Simulation summary

ScSbGa2O6 (Pcc2) by WC (remark: doubtful: it includes the strain energy of another functional's geometry) -> energy of mixing from ScGaO3 and SbGaO3 in the Pcca structure 14.49 meV/atom